Calculations on Ag2 La3 Pt7 (#166) with r2SCAN yield a bare Drude plasma energy of 2.81 eV, a minimum Drude plasma frequency over polarization directions of 2.66 eV, a lowest plasmon energy of 9.35 eV, a plasmonic figure of merit −ε′/ε″ at 633 nm of 0.05, a solar energy absorption of an opaque layer of 41 % and a visible light transmittance of a 10 nm film of 21 %.
With r2SCAN, we obtain for As2 Ni7 P2 Si1 (#139) a bare Drude plasma energy of 4.35 eV, a minimum Drude plasma frequency over polarization directions of 1.15 eV, a lowest plasmon energy of 19.99 eV, a plasmonic figure of merit −ε′/ε″ at 633 nm of 0.42, a solar energy absorption of an opaque layer of 34 % and a visible light transmittance of a 10 nm film of 19 %.
With r2SCAN, we obtain for C5 Ni2 Y4 (#25) a bare Drude plasma energy of 2.52 eV, a minimum Drude plasma frequency over polarization directions of 0.91 eV, a lowest plasmon energy of 15.85 eV, a solar energy absorption of an opaque layer of 56 %, a visible light transmittance of a 10 nm film of 34 % and a width of the hyperbolic region of 0.24 eV.
With r2SCAN, we obtain for Co1 In1 Nb1 Ru1 (#216) a bare Drude plasma energy of 2.69 eV, a lowest plasmon energy of 14.59 eV, a solar energy absorption of an opaque layer of 47 %, a visible light transmittance of a 10 nm film of 14 % and a mean interband ε″ (800–2500 nm) of 21.